Relaxed structures from a DFT study of the etch step (*O)3Si(NH2) + HCl(g) → (*O)2SiCl(NH2) + *OH (HCl breaking the Si-O back bond) on α-cristobalite SiO2(101) with 4.9 NH2 per nm²

They can include metastable forms, forms that only their symmetry keeps from distorting, and reference structures, such as a clean host or a free molecule. Many lattices were held, and may come from another functional. Learned potentials proposed many of the starting structures, and made any amorphous part.

A slab (1 Cl, 25 H, 8 N, 56 O and 32 Si atoms), relaxed in r2SCAN+rVV10 with the first 40 atoms held:
122
Lattice="12.8567 0 0 -2.0524 12.6918 0 0 0 22.5" pbc="T T F"
H 7.08 2.814 6
H 3.353 5.987 6
H -0.375 9.16 6
H 8.755 12.333 6
H 1.73 0.184 6.474
H 10.859 3.357 6.474
H 7.132 6.53 6.474
H 3.405 9.703 6.474
O 5.86 1.102 7.332
O 2.133 4.275 7.332
O 11.262 7.448 7.332
O 7.535 10.621 7.332
Si 6.589 2.542 7.355
Si 2.862 5.715 7.355
Si -0.866 8.888 7.355
Si 8.264 12.061 7.355
Si 2.254 0.295 7.843
O 9.267 0.518 7.774
Si 11.383 3.467 7.843
O 5.539 3.691 7.774
Si 7.656 6.64 7.843
O 1.812 6.864 7.774
Si 3.929 9.813 7.843
O 10.941 10.037 7.774
O 0 2.816 7.898
O 9.129 5.989 7.898
O 5.402 9.162 7.898
O 1.675 12.335 7.898
Si 5.232 0.017 8.345
O 2.383 1.84 8.29
Si 1.505 3.19 8.345
O 11.512 5.013 8.29
Si 10.634 6.363 8.345
O 7.785 8.186 8.29
Si 6.907 9.536 8.345
O 4.058 11.358 8.29
O 7.806 2.577 8.414
O 4.078 5.75 8.414
O 0.351 8.923 8.414
O 9.481 12.096 8.414
Si 9.106 1.721 8.846
Si 5.375 4.893 8.849
O 10.409 2.676 8.866
O 6.682 5.844 8.87
Si 1.647 8.065 8.851
O 2.956 9.015 8.867
Si 10.779 11.238 8.853
O -0.773 12.193 8.867
O 5.283 0.648 9.831
O 1.541 3.833 9.82
O 10.678 7.004 9.821
O 6.933 10.156 9.837
O 8.908 1.146 10.339
O 1.425 7.492 10.345
O 5.165 4.322 10.353
O 10.57 10.676 10.353
Si 4.673 0.364 11.297
O 0.205 2.159 11.336
Si 0.967 3.585 11.301
O 9.322 5.33 11.313
Si 10.092 6.754 11.297
O 5.605 8.452 11.33
Si 6.361 9.884 11.316
O 1.875 11.624 11.263
O 3.632 1.548 11.66
O -0.062 4.77 11.671
O 9.059 7.942 11.653
O 5.322 11.051 11.722
Si 9.486 1.315 11.84
Si 5.766 4.457 11.844
Si 2.023 7.648 11.84
O 7.245 3.834 11.948
O 3.493 6.981 11.905
O -0.22 10.2 11.937
Si -1.698 10.833 11.854
O 10.962 0.674 11.959
O 9.604 2.864 12.29
O 2.203 3.62 12.348
O 2.171 9.198 12.276
O -1.589 12.382 12.314
O 5.864 0.407 12.401
Si 12.478 1.073 12.39
Si 8.764 4.245 12.378
O 5.835 5.99 12.353
O 11.293 6.779 12.375
Si 4.994 7.377 12.376
O 7.557 9.924 12.403
Si 1.299 10.565 12.366
O 8.478 0.522 12.823
Si 3.448 2.691 12.799
Si -0.263 5.912 12.811
Si 8.876 9.07 12.809
Si 5.127 12.243 12.803
O 4.828 3.585 12.869
O 1.048 6.864 12.87
O 10.177 10.032 12.864
N -0.178 1.737 13.95
N 8.95 4.906 13.937
N 5.134 8.042 13.946
N 1.408 11.15 13.957
H -0.386 2.725 14.078
H 8.781 5.903 14.054
H 4.705 8.954 14.079
H 1.092 12.099 14.13
H 5.904 2.942 14.183
N 3.155 2.024 14.326
N -0.527 5.19 14.331
N 8.633 8.345 14.33
N 4.855 11.539 14.345
H 2.315 11.022 14.392
H 2.18 1.917 14.586
H 11.354 5.075 14.587
H 7.671 8.255 14.636
H 12.332 1.208 14.739
H 8.548 4.392 14.71
H 4.867 7.44 14.716
H 5.66 11.048 14.72
H 4.531 12.193 15.049
H 3.758 2.186 15.117
H 0.028 5.492 15.118
H 9.255 8.559 15.094
Cl 6.525 2.534 15.263

A slab (1 Cl, 25 H, 8 N, 56 O and 32 Si atoms), relaxed in r2SCAN+rVV10 with the first 40 atoms held:
122
Lattice="12.8567 0 0 -2.0524 12.6918 0 0 0 22.5" pbc="T T F"
H 7.08 2.814 6
H 3.353 5.987 6
H -0.375 9.16 6
H 8.755 12.333 6
H 1.73 0.184 6.474
H 10.859 3.357 6.474
H 7.132 6.53 6.474
H 3.405 9.703 6.474
O 5.86 1.102 7.332
O 2.133 4.275 7.332
O 11.262 7.448 7.332
O 7.535 10.621 7.332
Si 6.589 2.542 7.355
Si 2.862 5.715 7.355
Si -0.866 8.888 7.355
Si 8.264 12.061 7.355
Si 2.254 0.295 7.843
O 9.267 0.518 7.774
Si 11.383 3.467 7.843
O 5.539 3.691 7.774
Si 7.656 6.64 7.843
O 1.812 6.864 7.774
Si 3.929 9.813 7.843
O 10.941 10.037 7.774
O 0 2.816 7.898
O 9.129 5.989 7.898
O 5.402 9.162 7.898
O 1.675 12.335 7.898
Si 5.232 0.017 8.345
O 2.383 1.84 8.29
Si 1.505 3.19 8.345
O 11.512 5.013 8.29
Si 10.634 6.363 8.345
O 7.785 8.186 8.29
Si 6.907 9.536 8.345
O 4.058 11.358 8.29
O 7.806 2.577 8.414
O 4.078 5.75 8.414
O 0.351 8.923 8.414
O 9.481 12.096 8.414
Si 5.374 4.889 8.849
Si 10.783 11.243 8.841
Si 9.103 1.716 8.861
O 10.411 2.665 8.873
O 6.68 5.847 8.867
Si 1.654 8.064 8.858
O 2.953 9.027 8.865
O -0.774 12.199 8.867
O 5.153 0.712 9.782
O 1.593 3.843 9.814
O 10.721 7.006 9.822
O 6.89 10.202 9.83
O 5.186 4.277 10.332
O 10.595 10.67 10.336
O 8.89 1.148 10.384
O 1.52 7.484 10.363
O 9.558 5.158 11.242
H 7.002 1.069 11.28
O 0.502 2.001 11.293
Si 1.146 3.483 11.316
Si 10.262 6.607 11.313
Si 4.929 0.418 11.353
O 5.903 8.393 11.412
Si 6.6 9.843 11.377
O 0.066 10.361 11.557
O 2.434 11.573 11.557
O 11.155 0.663 11.687
O 7.382 3.763 11.727
Si 9.66 1.236 11.829
Si 5.885 4.375 11.789
O 0.045 4.562 11.785
Si 2.182 7.587 11.843
O 9.175 7.675 11.835
Si -1.482 10.763 11.75
O 3.693 7.011 11.87
O 6.377 0.817 11.973
O 3.781 1.368 11.976
O 5.638 10.92 12.13
O 7.99 9.917 12.209
Si 12.626 0.983 12.313
O 9.719 2.768 12.335
O 2.398 3.567 12.324
Si 8.862 4.136 12.286
O 6.01 5.908 12.279
O 11.508 6.661 12.333
Si 5.205 7.308 12.392
O 2.242 9.113 12.367
Si 1.47 10.536 12.362
O -1.515 12.253 12.384
Si -0.079 5.791 12.84
O 1.271 6.686 12.838
Si 9.181 8.985 12.787
O 10.606 9.748 12.752
Si 3.624 2.691 12.918
O 4.999 3.547 12.852
O 8.883 0.396 12.967
Si 5.966 11.812 13.457
N 8.917 4.839 13.843
N -0.182 1.673 13.868
H 8.476 5.747 13.932
H -0.399 2.659 13.979
N 5.383 7.869 13.988
N 1.107 10.988 13.96
H 0.563 11.836 14.073
H 5.4 8.864 14.187
N -0.371 5.199 14.405
N 8.836 8.656 14.421
N 3.254 2.358 14.536
Cl 4.286 12.348 14.548
H 12.308 1.144 14.648
H 8.626 4.252 14.615
H 7.96 8.193 14.636
H 7.615 10.432 14.564
H 1.862 10.976 14.63
H 2.3 2.075 14.726
H 11.525 5.17 14.719
H 4.95 7.361 14.746
N 6.708 10.875 14.66
H 9.582 8.353 15.031
H 3.913 1.859 15.115
H 0.273 5.39 15.155
H 6.503 11.102 15.621

A slab (1 Cl, 25 H, 8 N, 56 O and 32 Si atoms), relaxed in r2SCAN+rVV10 with the first 40 atoms held:
122
Lattice="12.8567 0 0 -2.0524 12.6918 0 0 0 22.5" pbc="T T F"
H 7.08 2.814 6
H 3.353 5.987 6
H -0.375 9.16 6
H 8.755 12.333 6
H 1.73 0.184 6.474
H 10.859 3.357 6.474
H 7.132 6.53 6.474
H 3.405 9.703 6.474
O 5.86 1.102 7.332
O 2.133 4.275 7.332
O 11.262 7.448 7.332
O 7.535 10.621 7.332
Si 6.589 2.542 7.355
Si 2.862 5.715 7.355
Si -0.866 8.888 7.355
Si 8.264 12.061 7.355
Si 2.254 0.295 7.843
O 9.267 0.518 7.774
Si 11.383 3.467 7.843
O 5.539 3.691 7.774
Si 7.656 6.64 7.843
O 1.812 6.864 7.774
Si 3.929 9.813 7.843
O 10.941 10.037 7.774
O 0 2.816 7.898
O 9.129 5.989 7.898
O 5.402 9.162 7.898
O 1.675 12.335 7.898
Si 5.232 0.017 8.345
O 2.383 1.84 8.29
Si 1.505 3.19 8.345
O 11.512 5.013 8.29
Si 10.634 6.363 8.345
O 7.785 8.186 8.29
Si 6.907 9.536 8.345
O 4.058 11.358 8.29
O 7.806 2.577 8.414
O 4.078 5.75 8.414
O 0.351 8.923 8.414
O 9.481 12.096 8.414
Si 9.102 1.72 8.847
O 10.409 2.671 8.869
Si 5.377 4.893 8.853
O 6.681 5.847 8.867
Si 1.65 8.066 8.852
O 2.955 9.02 8.868
Si 10.779 11.238 8.853
O -0.772 12.192 8.867
O 5.269 0.66 9.821
O 1.542 3.828 9.823
O 10.669 7.002 9.823
O 6.946 10.174 9.823
O 8.888 1.143 10.347
O 5.178 4.325 10.353
O 1.447 7.502 10.353
O 10.576 10.678 10.356
Si 4.662 0.439 11.293
O 0.152 2.188 11.33
Si 0.933 3.606 11.296
O 9.271 5.371 11.333
Si 10.064 6.782 11.298
O 5.55 8.551 11.342
Si 6.349 9.956 11.3
O 1.837 11.711 11.332
O 3.644 1.643 11.63
O -0.085 4.813 11.625
O 9.047 7.99 11.633
O 5.345 11.181 11.629
Si 9.476 1.344 11.835
Si 5.738 4.507 11.862
Si 2.01 7.68 11.861
Si -1.716 10.857 11.864
O 10.934 0.68 11.979
O 7.212 3.863 11.999
O 3.485 7.038 11.987
O -0.24 10.217 11.988
O 9.58 2.891 12.276
O 5.85 6.065 12.287
O 2.123 9.236 12.293
O -1.609 12.412 12.299
O 5.869 0.469 12.372
Si 12.455 1.1 12.395
O 2.129 3.629 12.383
Si 8.734 4.273 12.396
O 11.265 6.804 12.377
Si 5.005 7.443 12.393
O 7.545 9.983 12.384
Si 1.281 10.618 12.391
Si 3.437 2.762 12.794
Si -0.288 5.931 12.791
Si 8.849 9.107 12.799
Si 5.108 12.282 12.793
O 8.473 0.577 12.887
O 4.739 3.727 12.872
O 1.015 6.895 12.872
O 10.151 10.07 12.878
N 1.512 11.276 13.95
N -0.213 1.766 13.952
N 8.983 4.9 13.957
N 5.229 8.089 13.956
H -0.362 2.77 14.054
H 8.776 5.881 14.128
H 5.04 9.08 14.093
H 1.315 12.267 14.078
N 3.184 2.007 14.301
N -0.539 5.171 14.295
N 8.593 8.354 14.306
N 4.863 11.549 14.307
H 8.817 1.169 14.482
H 11.34 5.043 14.542
H 2.209 1.905 14.568
H 7.613 8.238 14.553
H 3.884 11.443 14.56
H 12.208 1.286 14.729
H 4.889 7.559 14.747
H 1.162 10.752 14.741
H 8.728 4.329 14.753
H 3.756 2.276 15.087
H 0.005 5.469 15.091
H 9.132 8.667 15.1
H 5.42 11.831 15.101
Cl 9.087 1.576 15.705

A slab (1 Cl, 25 H, 8 N, 56 O and 32 Si atoms), relaxed in r2SCAN+rVV10 with the first 40 atoms held:
122
Lattice="12.8567 0 0 -2.0524 12.6918 0 0 0 22.5" pbc="T T F"
H 7.08 2.814 6
H 3.353 5.987 6
H -0.375 9.16 6
H 8.755 12.333 6
H 1.73 0.184 6.474
H 10.859 3.357 6.474
H 7.132 6.53 6.474
H 3.405 9.703 6.474
O 5.86 1.102 7.332
O 2.133 4.275 7.332
O 11.262 7.448 7.332
O 7.535 10.621 7.332
Si 6.589 2.542 7.355
Si 2.862 5.715 7.355
Si -0.866 8.888 7.355
Si 8.264 12.061 7.355
Si 2.254 0.295 7.843
O 9.267 0.518 7.774
Si 11.383 3.467 7.843
O 5.539 3.691 7.774
Si 7.656 6.64 7.843
O 1.812 6.864 7.774
Si 3.929 9.813 7.843
O 10.941 10.037 7.774
O 0 2.816 7.898
O 9.129 5.989 7.898
O 5.402 9.162 7.898
O 1.675 12.335 7.898
Si 5.232 0.017 8.345
O 2.383 1.84 8.29
Si 1.505 3.19 8.345
O 11.512 5.013 8.29
Si 10.634 6.363 8.345
O 7.785 8.186 8.29
Si 6.907 9.536 8.345
O 4.058 11.358 8.29
O 7.806 2.577 8.414
O 4.078 5.75 8.414
O 0.351 8.923 8.414
O 9.481 12.096 8.414
Si 9.103 1.72 8.848
O 10.409 2.671 8.869
Si 5.377 4.892 8.853
O 6.681 5.847 8.866
Si 1.649 8.066 8.852
O 2.955 9.019 8.867
Si 10.779 11.238 8.853
O -0.772 12.192 8.867
O 5.27 0.659 9.822
O 1.541 3.825 9.825
O 10.668 7.004 9.822
O 6.948 10.172 9.824
O 8.889 1.148 10.349
O 5.178 4.325 10.353
O 1.445 7.502 10.353
O 10.574 10.678 10.356
Si 4.662 0.435 11.294
O 0.153 2.181 11.329
Si 0.933 3.6 11.298
O 9.276 5.362 11.321
Si 10.063 6.776 11.295
O 5.548 8.547 11.341
Si 6.349 9.952 11.3
O 1.84 11.704 11.329
O 3.643 1.637 11.633
O -0.088 4.805 11.63
O 9.043 7.981 11.635
O 5.346 11.178 11.625
Si 9.475 1.343 11.839
Si 5.739 4.504 11.862
Si 2.008 7.676 11.862
Si -1.717 10.852 11.863
O 10.934 0.68 11.978
O 7.213 3.861 11.995
O 3.483 7.034 11.985
O -0.241 10.214 11.983
O 9.579 2.889 12.286
O 5.849 6.062 12.289
O 2.12 9.231 12.3
O -1.612 12.406 12.306
O 5.866 0.463 12.376
Si 12.454 1.095 12.395
O 2.128 3.622 12.385
Si 8.735 4.275 12.393
O 11.263 6.799 12.376
Si 5.003 7.44 12.392
O 7.543 9.976 12.386
Si 1.28 10.614 12.39
Si 3.438 2.757 12.795
Si -0.291 5.926 12.792
Si 8.847 9.1 12.799
Si 5.108 12.277 12.791
O 8.47 0.574 12.887
O 4.741 3.721 12.871
O 1.015 6.887 12.872
O 10.153 10.059 12.875
N 8.98 4.918 13.949
N 1.504 11.276 13.948
N -0.212 1.764 13.951
N 5.224 8.088 13.955
H -0.369 2.766 14.056
H 8.769 5.901 14.106
H 5.031 9.078 14.09
H 1.305 12.268 14.072
N 3.186 2.005 14.303
N -0.547 5.173 14.299
N 8.591 8.354 14.309
N 4.865 11.537 14.302
H 8.678 1.268 14.481
H 2.214 1.914 14.582
H 11.331 5.058 14.551
H 7.615 8.248 14.57
H 3.888 11.444 14.566
H 12.229 1.278 14.735
H 8.715 4.355 14.746
H 4.884 7.558 14.746
H 1.15 10.755 14.739
H 3.777 2.257 15.082
H 0.007 5.46 15.092
H 9.156 8.634 15.096
H 5.434 11.805 15.091
Cl 8.83 1.714 15.708

A slab (1 Cl, 25 H, 8 N, 56 O and 32 Si atoms), relaxed in r2SCAN+rVV10 with the first 40 atoms held:
122
Lattice="12.8567 0 0 -2.0524 12.6918 0 0 0 22.5" pbc="T T F"
H 7.08 2.814 6
H 3.353 5.987 6
H -0.375 9.16 6
H 8.755 12.333 6
H 1.73 0.184 6.474
H 10.859 3.357 6.474
H 7.132 6.53 6.474
H 3.405 9.703 6.474
O 5.86 1.102 7.332
O 2.133 4.275 7.332
O 11.262 7.448 7.332
O 7.535 10.621 7.332
Si 6.589 2.542 7.355
Si 2.862 5.715 7.355
Si -0.866 8.888 7.355
Si 8.264 12.061 7.355
Si 2.254 0.295 7.843
O 9.267 0.518 7.774
Si 11.383 3.467 7.843
O 5.539 3.691 7.774
Si 7.656 6.64 7.843
O 1.812 6.864 7.774
Si 3.929 9.813 7.843
O 10.941 10.037 7.774
O 0 2.816 7.898
O 9.129 5.989 7.898
O 5.402 9.162 7.898
O 1.675 12.335 7.898
Si 5.232 0.017 8.345
O 2.383 1.84 8.29
Si 1.505 3.19 8.345
O 11.512 5.013 8.29
Si 10.634 6.363 8.345
O 7.785 8.186 8.29
Si 6.907 9.536 8.345
O 4.058 11.358 8.29
O 7.806 2.577 8.414
O 4.078 5.75 8.414
O 0.351 8.923 8.414
O 9.481 12.096 8.414
Si 9.106 1.721 8.846
Si 5.375 4.893 8.849
O 10.409 2.676 8.866
O 6.682 5.845 8.87
Si 1.647 8.065 8.851
O 2.957 9.015 8.867
Si 10.778 11.238 8.853
O -0.773 12.192 8.867
O 5.282 0.647 9.831
O 1.541 3.832 9.82
O 10.679 7.003 9.822
O 6.934 10.159 9.835
O 8.909 1.147 10.34
O 1.427 7.491 10.345
O 5.167 4.322 10.354
O 10.564 10.676 10.352
Si 4.665 0.366 11.295
O 0.202 2.159 11.337
Si 0.963 3.586 11.301
O 9.319 5.33 11.315
Si 10.089 6.754 11.297
O 5.603 8.458 11.328
Si 6.36 9.89 11.315
O 1.858 11.631 11.263
O 9.057 7.942 11.649
O 3.629 1.556 11.651
O -0.067 4.772 11.666
O 5.323 11.06 11.717
Si 9.484 1.315 11.842
Si 5.761 4.463 11.847
Si 2.02 7.65 11.842
O 3.491 6.987 11.915
O -0.226 10.195 11.933
Si -1.702 10.831 11.852
O 10.96 0.674 11.964
O 7.24 3.838 11.959
O 9.6 2.864 12.292
O 2.163 9.2 12.28
O -1.59 12.38 12.313
O 5.854 0.405 12.401
Si 12.478 1.072 12.391
O 2.196 3.623 12.35
Si 8.762 4.247 12.382
O 5.83 5.996 12.352
O 11.289 6.78 12.377
Si 4.994 7.386 12.378
O 7.556 9.928 12.4
Si 1.291 10.567 12.366
O 8.476 0.521 12.823
Si 3.443 2.693 12.794
Si -0.267 5.912 12.809
Si 8.873 9.069 12.806
Si 5.121 12.246 12.803
O 4.818 3.592 12.869
O 1.044 6.865 12.87
O 10.175 10.031 12.866
N -0.171 1.735 13.949
N 8.957 4.91 13.939
N 5.144 8.056 13.944
N 1.399 11.155 13.954
H -0.375 2.724 14.079
H 8.787 5.907 14.055
H 4.752 8.987 14.067
H 1.122 12.116 14.13
H 5.896 2.943 14.186
N 3.157 2.008 14.317
N -0.526 5.182 14.326
N 8.627 8.337 14.324
N 4.847 11.55 14.348
H 2.282 10.974 14.416
H 2.178 1.905 14.569
H 11.352 5.065 14.575
H 7.663 8.254 14.625
H 12.346 1.207 14.742
H 8.558 4.397 14.715
H 4.855 7.472 14.719
H 5.674 11.148 14.777
H 4.434 12.193 15.015
H 3.74 2.217 15.113
H 0.017 5.496 15.116
H 9.244 8.559 15.09
Cl 6.519 2.541 15.267

A slab (1 Cl, 25 H, 8 N, 56 O and 32 Si atoms), relaxed in r2SCAN+rVV10 with the first 40 atoms held:
122
Lattice="12.8567 0 0 -2.0524 12.6918 0 0 0 22.5" pbc="T T F"
H 7.08 2.814 6
H 3.353 5.987 6
H -0.375 9.16 6
H 8.755 12.333 6
H 1.73 0.184 6.474
H 10.859 3.357 6.474
H 7.132 6.53 6.474
H 3.405 9.703 6.474
O 5.86 1.102 7.332
O 2.133 4.275 7.332
O 11.262 7.448 7.332
O 7.535 10.621 7.332
Si 6.589 2.542 7.355
Si 2.862 5.715 7.355
Si -0.866 8.888 7.355
Si 8.264 12.061 7.355
Si 2.254 0.295 7.843
O 9.267 0.518 7.774
Si 11.383 3.467 7.843
O 5.539 3.691 7.774
Si 7.656 6.64 7.843
O 1.812 6.864 7.774
Si 3.929 9.813 7.843
O 10.941 10.037 7.774
O 0 2.816 7.898
O 9.129 5.989 7.898
O 5.402 9.162 7.898
O 1.675 12.335 7.898
Si 5.232 0.017 8.345
O 2.383 1.84 8.29
Si 1.505 3.19 8.345
O 11.512 5.013 8.29
Si 10.634 6.363 8.345
O 7.785 8.186 8.29
Si 6.907 9.536 8.345
O 4.058 11.358 8.29
O 7.806 2.577 8.414
O 4.078 5.75 8.414
O 0.351 8.923 8.414
O 9.481 12.096 8.414
Si 5.376 4.893 8.849
Si 9.104 1.719 8.853
O 10.409 2.673 8.867
O 6.682 5.845 8.869
Si 1.649 8.066 8.853
O 2.956 9.019 8.868
Si 10.779 11.239 8.852
O -0.773 12.192 8.867
O 5.275 0.657 9.822
O 1.544 3.833 9.821
O 10.674 7.004 9.822
O 6.937 10.173 9.824
O 8.901 1.153 10.353
O 5.164 4.323 10.352
O 1.445 7.498 10.354
O 10.575 10.673 10.352
Si 4.677 0.416 11.295
O 0.194 2.174 11.341
Si 0.955 3.6 11.3
O 9.304 5.341 11.32
Si 10.073 6.766 11.295
O 5.571 8.509 11.327
Si 6.339 9.935 11.3
O 1.852 11.688 11.326
O 3.642 1.612 11.627
O 9.043 7.961 11.64
O 5.304 11.126 11.648
O -0.074 4.792 11.651
Si 5.752 4.493 11.846
Si 9.473 1.321 11.859
Si 2.011 7.669 11.861
Si -1.712 10.84 11.858
O 10.953 0.688 11.971
O 7.225 3.856 11.974
O 3.485 7.024 11.982
O -0.236 10.2 11.973
O 9.58 2.872 12.304
O 5.832 6.034 12.315
O 2.125 9.221 12.303
O -1.6 12.392 12.307
O 5.879 0.461 12.374
Si 12.471 1.085 12.392
O 2.176 3.641 12.365
Si 8.749 4.26 12.391
O 11.272 6.791 12.378
Si 5.004 7.43 12.394
O 7.543 9.963 12.377
Si 1.283 10.603 12.387
Si 3.443 2.728 12.789
Si -0.283 5.921 12.802
Si 8.846 9.09 12.793
Si 5.122 12.264 12.798
O 8.488 0.519 12.865
O 4.8 3.645 12.879
O 1.022 6.881 12.876
O 10.155 10.046 12.868
N 8.954 4.924 13.946
N 5.227 8.089 13.949
N 1.496 11.266 13.944
N -0.176 1.745 13.953
H -0.373 2.737 14.076
H 8.788 5.923 14.064
H 5.065 9.086 14.081
H 1.306 12.259 14.068
H 5.953 2.943 14.198
N 3.17 1.991 14.297
N -0.545 5.179 14.314
N 8.596 8.346 14.307
N 4.867 11.515 14.311
H 3.88 11.39 14.529
H 2.192 1.9 14.556
H 11.332 5.067 14.565
H 7.62 8.243 14.568
H 12.311 1.225 14.738
H 8.552 4.414 14.722
H 4.881 7.572 14.746
H 1.142 10.747 14.737
H 3.755 2.205 15.09
H 0.006 5.475 15.105
H 9.154 8.648 15.092
H 5.343 11.924 15.103
Cl 6.554 2.559 15.29

A slab (1 Cl, 25 H, 8 N, 56 O and 32 Si atoms), relaxed in r2SCAN+rVV10 with the first 40 atoms held:
122
Lattice="12.8567 0 0 -2.0524 12.6918 0 0 0 22.5" pbc="T T F"
H 7.08 2.814 6
H 3.353 5.987 6
H -0.375 9.16 6
H 8.755 12.333 6
H 1.73 0.184 6.474
H 10.859 3.357 6.474
H 7.132 6.53 6.474
H 3.405 9.703 6.474
O 5.86 1.102 7.332
O 2.133 4.275 7.332
O 11.262 7.448 7.332
O 7.535 10.621 7.332
Si 6.589 2.542 7.355
Si 2.862 5.715 7.355
Si -0.866 8.888 7.355
Si 8.264 12.061 7.355
Si 2.254 0.295 7.843
O 9.267 0.518 7.774
Si 11.383 3.467 7.843
O 5.539 3.691 7.774
Si 7.656 6.64 7.843
O 1.812 6.864 7.774
Si 3.929 9.813 7.843
O 10.941 10.037 7.774
O 0 2.816 7.898
O 9.129 5.989 7.898
O 5.402 9.162 7.898
O 1.675 12.335 7.898
Si 5.232 0.017 8.345
O 2.383 1.84 8.29
Si 1.505 3.19 8.345
O 11.512 5.013 8.29
Si 10.634 6.363 8.345
O 7.785 8.186 8.29
Si 6.907 9.536 8.345
O 4.058 11.358 8.29
O 7.806 2.577 8.414
O 4.078 5.75 8.414
O 0.351 8.923 8.414
O 9.481 12.096 8.414
Si 5.377 4.895 8.845
Si 9.103 1.719 8.85
O 10.408 2.67 8.869
O 6.681 5.847 8.867
Si 1.649 8.068 8.854
O 2.956 9.019 8.865
Si 10.777 11.238 8.853
O -0.771 12.189 8.865
O 5.308 0.616 9.847
O 1.53 3.827 9.825
O 10.667 7.018 9.816
O 6.986 10.151 9.825
O 8.873 1.137 10.35
O 5.169 4.319 10.339
O 1.44 7.517 10.357
O 10.547 10.688 10.352
H 5.387 11.944 10.922
Si 4.64 0.495 11.314
O 0.073 2.24 11.332
Si 0.888 3.637 11.289
O 9.152 5.488 11.311
Si 10.019 6.856 11.279
Si 6.313 9.974 11.28
O 5.527 8.564 11.384
O 1.825 11.773 11.413
O 3.603 1.722 11.518
O 5.228 11.163 11.466
O -0.109 4.87 11.589
O 9.043 8.102 11.583
Si 9.435 1.433 11.849
Si 5.705 4.516 11.848
Si 1.975 7.717 11.873
O -0.268 10.256 11.948
Si -1.743 10.898 11.855
O 10.872 0.73 12.031
O 7.177 3.865 12.024
O 3.446 7.064 12.015
O 9.608 3.015 12.141
O 5.816 6.069 12.276
O 2.08 9.269 12.31
O -1.648 12.46 12.262
O 5.794 0.662 12.433
Si 12.407 1.137 12.399
O 2.07 3.648 12.396
Si 8.703 4.341 12.354
O 11.2 6.821 12.38
Si 4.972 7.447 12.41
O 7.483 10.037 12.393
Si 1.238 10.652 12.429
Si 3.385 2.77 12.749
Si -0.334 5.965 12.771
Si 8.808 9.181 12.78
O 8.388 0.802 12.9
O 4.701 3.732 12.851
O 0.961 6.936 12.871
O 10.111 10.142 12.884
Si 6.923 0.675 13.57
N 8.948 4.95 13.929
N -0.217 1.79 13.956
N 5.207 8.037 13.997
N 1.359 11.279 13.991
H -0.382 2.787 14.084
H 8.771 5.941 14.087
H 1.21 12.27 14.147
N 3.164 1.982 14.23
H 4.925 8.996 14.168
H 6.24 2.812 14.304
N -0.581 5.184 14.268
N 8.563 8.374 14.266
H 11.3 5.087 14.534
H 7.585 8.279 14.525
H 2.228 1.909 14.605
H 12.286 1.272 14.749
N 6.513 1.908 14.667
H 8.621 4.403 14.714
Cl 4.937 11.668 14.717
H 4.889 7.453 14.76
H 1.174 10.728 14.813
H 3.907 1.914 14.909
H -0.005 5.447 15.053
H 9.118 8.664 15.058
H 6.971 1.966 15.562

A slab (1 Cl, 25 H, 8 N, 56 O and 32 Si atoms), relaxed in r2SCAN+rVV10 with the first 40 atoms held:
122
Lattice="12.8567 0 0 -2.0524 12.6918 0 0 0 22.5" pbc="T T F"
H 7.08 2.814 6
H 3.353 5.987 6
H -0.375 9.16 6
H 8.755 12.333 6
H 1.73 0.184 6.474
H 10.859 3.357 6.474
H 7.132 6.53 6.474
H 3.405 9.703 6.474
O 5.86 1.102 7.332
O 2.133 4.275 7.332
O 11.262 7.448 7.332
O 7.535 10.621 7.332
Si 6.589 2.542 7.355
Si 2.862 5.715 7.355
Si -0.866 8.888 7.355
Si 8.264 12.061 7.355
Si 2.254 0.295 7.843
O 9.267 0.518 7.774
Si 11.383 3.467 7.843
O 5.539 3.691 7.774
Si 7.656 6.64 7.843
O 1.812 6.864 7.774
Si 3.929 9.813 7.843
O 10.941 10.037 7.774
O 0 2.816 7.898
O 9.129 5.989 7.898
O 5.402 9.162 7.898
O 1.675 12.335 7.898
Si 5.232 0.017 8.345
O 2.383 1.84 8.29
Si 1.505 3.19 8.345
O 11.512 5.013 8.29
Si 10.634 6.363 8.345
O 7.785 8.186 8.29
Si 6.907 9.536 8.345
O 4.058 11.358 8.29
O 7.806 2.577 8.414
O 4.078 5.75 8.414
O 0.351 8.923 8.414
O 9.481 12.096 8.414
Si 5.377 4.895 8.844
Si 9.103 1.719 8.851
O 10.408 2.67 8.87
O 6.681 5.847 8.867
Si 1.649 8.067 8.852
O 2.956 9.019 8.864
Si 10.778 11.239 8.853
O -0.771 12.191 8.865
O 5.287 0.628 9.846
O 1.528 3.828 9.823
O 10.668 7.018 9.816
O 6.985 10.148 9.827
O 5.168 4.309 10.333
O 1.446 7.502 10.35
O 8.875 1.136 10.351
O 10.56 10.693 10.356
H 5.359 11.907 10.913
Si 4.622 0.469 11.314
O 0.082 2.242 11.343
Si 0.892 3.643 11.29
O 9.17 5.477 11.313
Si 10.027 6.851 11.282
Si 6.314 9.953 11.281
O 5.542 8.536 11.377
O 1.846 11.724 11.377
O 5.222 11.134 11.475
O 3.573 1.672 11.58
O -0.107 4.873 11.59
O 9.045 8.093 11.587
Si 5.719 4.493 11.838
Si 9.439 1.422 11.85
Si 1.997 7.697 11.86
Si -1.745 10.903 11.865
O 10.877 0.721 12.03
O 7.193 3.844 11.996
O 3.462 7.031 12
O -0.267 10.278 11.985
O 9.616 3.001 12.154
O 5.833 6.043 12.273
O 2.13 9.258 12.262
O -1.645 12.463 12.282
O 5.792 0.628 12.421
Si 12.407 1.141 12.408
O 2.084 3.667 12.384
Si 8.709 4.331 12.352
O 11.211 6.826 12.38
Si 4.986 7.418 12.403
O 7.478 10.019 12.4
Si 1.258 10.615 12.418
Si 3.378 2.775 12.775
O 4.724 3.698 12.839
Si -0.323 5.97 12.773
Si 8.809 9.17 12.785
O 8.393 0.779 12.9
O 0.975 6.938 12.863
O 10.104 10.143 12.882
Si 6.923 0.659 13.553
N 8.935 4.941 13.927
N -0.224 1.792 13.966
N 5.213 8.008 13.991
N 1.314 11.12 14.04
H -0.36 2.794 14.091
H 8.762 5.933 14.082
H 4.954 8.973 14.159
N 3.122 2.145 14.317
H 6.142 2.756 14.318
N -0.566 5.191 14.27
N 8.574 8.367 14.271
H 0.813 11.97 14.267
H 11.318 5.095 14.544
H 7.601 8.266 14.545
H 2.216 11.127 14.497
H 2.186 1.859 14.573
N 6.499 1.872 14.657
H 8.602 4.397 14.711
Cl 4.906 11.628 14.691
H 12.26 1.288 14.758
H 4.876 7.433 14.753
H 3.861 1.714 14.853
H 0.015 5.452 15.052
H 9.149 8.636 15.056
H 6.924 1.935 15.567
